{"compound": "HgPb2Sb2", "space_group": "#166", "method": "r²SCAN+rVV10", "density [g/cm³]": 9.61, "energy above competing phases [meV/atom]": 96, "cohesive energy [eV/atom]": 2.44, "states at Fermi level [per eV per atom]": 0.50}